DFT results

Ta3Nb4 (#139)
functional: r²SCAN
wavelength of the dip in R(λ): 570 nm
reflectivity at the dip: 45 %

Sc2AgGa9 (#123)
functional: r²SCAN
small-sphere absorption in water over the 400–700 nm range: 8.3 μm²/μm³
small-sphere absorption in water over the 700–1350 nm range: 2.3 μm²/μm³

LiCo(SeO4)2 (#12)
functional: r2SCAN+U
net magnetic moment μ: 0.00 μB/atom

C10H6F4O4 (#14)
functional: r2SCAN+rVV10
K/G: 2.71
longitudinal elastic wave velocity (vl): 3.35 km/s
vt: 1.67 km/s
average acoustic velocity: 1.87 km/s
characteristic Debye temperature Θ: 260 K
minimum phonon thermal conductivity: 0.81 W/m·K